DFT results

thallium gallium diselenide in I4/mcm / DD-r2SCANH with spin-orbit coupling / DD-r²SCANH direct–fundamental gap difference Eg,dir − Eg: 0.00 eV
actinium oxide in P-3m1 / DD-r2SCANH with spin-orbit coupling / DD-r²SCANH direct–fundamental gap difference Eg,dir − Eg: 0.38 eV
Sb3Se6Y in P21/m / DD-r2SCANH with spin-orbit coupling / DD-r²SCANH direct–fundamental gap difference Eg,dir − Eg: 0.00 eV
Ag2GePbS4 in Ama2 / DD-r2SCANH with spin-orbit coupling / DD-r²SCANH direct–fundamental gap difference Eg,dir − Eg: 0.07 eV